a substrate-free ZrO₂ film 6 cation layers thick, cut parallel to the (100) plane of the antipolar Pbca crystal (hkl for a 10.1 × 5.3 × 5.1 Å cell, ε_biax = -3%, bare) was studied in HSE06 on r2SCAN+rVV10 geometries (remark: this method missed its lab check; it may have no barrier to the lower form; only metastable; the k-mesh can miss a band edge), where its ionization energy (IE) from the bulk VBM to the higher of the two faces' vacuum levels equals 8.84 eV and its ionisation potential from the bulk valence band maximum at the lower-vacuum-level face equals 8.79 eV.